Task: estimate the PBEsol on HSE06 geometries result for an O monovacancy paired with F substituting for O in hexagonal lanthanum oxide (charge -3, spin 1, on the O site with 6 La at a mean 2.73 Å and the O site with 4 La at a mean 2.39 Å, about C1 symmetry, nucleus: La with 5 O at 2.35 to 3.01 Å and 1 F at 2.91 Å, with the most spin) (remark: hardly checked against measurements for such a metal; the ground state is unsure; the orbital term is left out, and may be large; the isotropic part lacks core polarization).
Answer: isotropic HFCC for lanthanum-139 55.6 MHz and anisotropic HF constant b of ¹³⁹La (defined by A∥ = a + 2b) -3.43 MHz